{"formula": "Sr₂Ca₂Zn₃", "sg": "R3̄m", "xc": "DFT (r2SCAN)", "DOS within ~0.4 eV of EF [states/eV per atom]": 0.761}